At the r²SCAN level, Ag_Rh (site 1 of 2) in NbRh in No. 51 (1/12 substitution) shows a DOS near EF (about ±0.4 eV) of 0.837 states/eV per atom.

At the TASK level, Sn4SbP2 in R-3m shows a DOS near EF (about ±0.4 eV) of 0.291 states/eV per atom.

According to HSE06+D3(BJ), Te_Ta (site 1 of 2) in 4Hb-tantalum disulfide (Te doping level: 8.33%) has a DOS near EF (about ±0.4 eV) of 0.420 states/eV per atom.

According to HSE06, v_Au⁰ (next to 6 Ag, 3 Au and 3 Sn) in Au3Ag4Sn2 in No. 12 (36-atom supercell) has a DOS near EF (about ±0.4 eV) of 0.266 states/eV per atom.

According to HSE06, ZrTi3Au4 in P4mm has a DOS near EF (about ±0.4 eV) of 0.410 states/eV per atom.

According to PBEsol, Fe_Ta in L12 TaCo3 in No. 221 (1/8 substitution) has a DOS near EF (about ±0.4 eV) of 1.191 states/eV per atom, a spin polarization around the Fermi energy of 7.00 %, a total magnetization of the cell of 4.305 Bohr magnetons and a highest spin magnetic moment among all atomic sites of 2.535 Bohr magnetons.

According to HSE06, Ge substituting for Si in WRu3Si2 in P4/mmm (25% Ge) has a DOS near EF (about ±0.4 eV) of 0.309 states/eV per atom.

At the LDA level, Na2MnSnO4 in No. 10 shows a DOS near EF (about ±0.4 eV) of 0.155 states/eV per atom, a spin polarization around the Fermi energy of 81.82 % and a highest spin magnetic moment among all atomic sites of 4.676 Bohr magnetons.

According to BEEF-vdW, BaCo2S3 in Cmcm has a DOS near EF (about ±0.4 eV) of 0.919 states/eV per atom, a spin polarization around the Fermi energy of -1.94 % and a highest spin magnetic moment among all atomic sites of 1.378 Bohr magnetons.

At the BEEF-vdW level, Al_Ag⁰ in Ti2AgAl3 in No. 156 (24-atom supercell) shows a DOS near EF (about ±0.4 eV) of 0.723 states/eV per atom.

At the r²SCAN level, In substituting for Ir in IrCo2Al3 in P4/mmm (1 in 4) shows a DOS near EF (about ±0.4 eV) of 0.299 states/eV per atom, a spin polarization around the Fermi energy of 28.12 % and a highest spin magnetic moment among all atomic sites of 0.798 Bohr magnetons.

According to HSE06, Au3AgZn4 in No. 166 has a DOS near EF (about ±0.4 eV) of 0.212 states/eV per atom.

At the r2SCAN+D3(BJ) level, W_Ta⁰ in TaNb2WSe8 in No. 25 (48-atom supercell) shows a DOS near EF (about ±0.4 eV) of 0.459 states/eV per atom.

At the PBEsol level, Mo substituting for Ti in TiIr4Zn2Ga in P4/mmm (1 in 4) shows a DOS near EF (about ±0.4 eV) of 0.274 states/eV per atom.

According to HSE06, In_Zn⁰ in AgZnIn in No. 156 (27-atom supercell) has a DOS near EF (about ±0.4 eV) of 0.294 states/eV per atom.

According to PBEsol, Au_Ga⁰ in Mg4Au3Ga in No. 123 (32-atom supercell) has a DOS near EF (about ±0.4 eV) of 0.276 states/eV per atom.

According to r2SCAN+SOC, Y_La in LaPdZn in No. 157 (1/9 substitution) has a DOS near EF (about ±0.4 eV) of 0.645 states/eV per atom.

At the optB88-vdW level, v_Si⁰ in ZrRu2Si2 in No. 139 (25-atom supercell) shows a DOS near EF (about ±0.4 eV) of 0.529 states/eV per atom.

According to r²SCAN, a neutral O interstitial in Ca3Ga4Al2 in C2/m (27-atom cell) has a DOS near EF (about ±0.4 eV) of 0.272 states/eV per atom.

According to HSE06, v_Ir⁰ in La3IrAu in No. 63 (30-atom supercell) has a DOS near EF (about ±0.4 eV) of 0.850 states/eV per atom.

According to HSE06, Ca substituting for La (site 2 of 2) in La6PSb5 in C2/m (1 in 18) (remark: doubtful) has a DOS near EF (about ±0.4 eV) of 0.201 states/eV per atom.

At the mTASK level, Ir_Al⁰ (8-fold site) in Ru2IrNiAl4 in No. 166 (32-atom supercell) shows a DOS near EF (about ±0.4 eV) of 0.283 states/eV per atom.

At the LAK level, ordered Ta0.5Nb1.5CN in No. 187 shows a DOS near EF (about ±0.4 eV) of 0.363 states/eV per atom.

According to HSE06, Hf2Rh in Fd-3m has a DOS near EF (about ±0.4 eV) of 0.650 states/eV per atom.